Simulation summary

compound, system, theory, remark, initial-state O 1s core-level binding energy shift relative to the O average in the defect-free film [eV], "O 1s BE shift (initial state only, same atom, defective minus pristine) [eV]"
low-density a-InGaZnO4 (ρ = 5.24 g/cm³), "O atom (bonded to 2 In and 1 Zn; 3.01 Å from the defect) at interstitial H (charge -1; as H on metal; nearest metals Zn at 1.6 Å, Zn at 1.7 Å, In at 3.3 Å, Zn at 3.4 Å and Zn at 3.4 Å)", DFT-r2SCAN, "not checked against measurements; a learned potential made the glass; usually not the lowest form at this charge; without the cell's charged background, about 0.2 eV higher per unit of positive charge; with the core hole its sign may differ", -0.89, -0.34